Computed values

We ran r2SCAN on HSE06 geometries on the Caᵢ defect in c-Si (charge +1, spin 1/2, about C3v symmetry, nucleus: Si with 4 Si at 2.35 to 2.36 Å, 4.56 Å from the atom with the most spin, mean of 3 alike) (remark: probably depends on the cell's size; the isotropic part lacks core polarization) and found that its isotropic ²⁹Si hyperfine coupling a is -31.5 MHz and its axial ²⁹Si hyperfine coupling b (A∥ = a + 2b) is 0.18 MHz.
We ran DD-PBE0 on HSE06 geometries on P on Si's site next to a vacancy of Si in 4H-SiC [P63mc] (4H polytype, charge -2, spin 1/2, on the hexagonal site of Si and the quasi-cubic site of Si, about C1 symmetry, nucleus: Si with 4 C at 1.83 to 1.91 Å, 1.83 Å from the atom with the most spin, the lower in isotropic coupling's size of 2 such) (remark: the isotropic part lacks core polarization) and found that its isotropic ²⁹Si hyperfine coupling a is 26.7 MHz and its axial ²⁹Si hyperfine coupling b (A∥ = a + 2b) is 0.50 MHz.